Calculated properties

Q: What does r2SCAN meta-GGA give for Mg2Cd4Se3STe2 (P1)?
A: The aggregate compressional wave velocity V_P is 3.773 km s⁻¹, the aggregate shear-wave velocity V_S is 1.796 km s⁻¹ and the θ_D from elastic constants is 194.7 K.

Q: What does OFR2 give for AlNi4Sb (F-43m) (remark: doubtful: it includes the strain energy of another functional's geometry)?
A: The E_f is -0.08 eV per atom.

Task: estimate the DFT (PBEsol) result for monoclinic CsGaSe2 (No. 15).
Answer: static ε_r 9.3

Q: What does optB88-vdW give for tetragonal Zn2GeSiAs4 (No. 82)?
A: The mean atomic volume is 23.2 Å³/atom.

Q: What does OFR2 give for Rh2CuAl (Fm-3m)?
A: The E_f is -0.51 eV per atom.

Task: estimate the MACE-MPA-0 (machine-learned potential) result for monoclinic Y2TeSeF2 (No. 12) (+0.5% biaxial strain in the (010) plane).
Answer: mean atomic volume 23.8 Å³/atom

Q: What does PBEsol+DMFT give for orthorhombic K2Ag2TiS4 (No. 21)?
A: The largest long-lived d-shell local moment in the paramagnetic state is 0.000 Bohr magnetons and the largest instantaneous d-electron local moment is 1.513 Bohr magnetons.

Q: What does HSE06 hybrid DFT give for orthorhombic In5AlSb6 (No. 25)?
A: The computed minimum direct energy gap is 0.559 eV.

Task: estimate the PET-OMat-S+D3(BJ) (machine-learned potential) result for hexagonal BaMgPH (No. 186).
Answer: mean atomic volume 22.5 Å³/atom

Q: What does optB88-vdW+U give for Ge2ZrTiO8 (Imm2)?
A: The computed minimum direct energy gap is 2.043 eV.

Q: What does PET-OMat-S (machine-learned potential) give for orthorhombic LaNi2SbAs (No. 63)?
A: The lowest zone-centre optic mode frequency (negative when imaginary) is -48.83 1/cm.

Task: estimate the PBEsol on HSE06 bands + spin-orbit coupling result for rhombohedral ScGaAl2N4 (No. 160).
Answer: electron mobility averaged over all directions at 300 K 10.89 cm²/Vs, 300 K electron mobility parallel to the basal plane 11.01 cm²/Vs, μ_e,∥c (300 K) 10.65 cm²/Vs, 300 K electron mobility averaged within the strain plane 11.01 cm²/Vs, electron drift mobility at 300 K, perpendicular to the strain plane 10.65 cm²/Vs and directionally averaged hole mobility at 300 K 22.54 cm²/Vs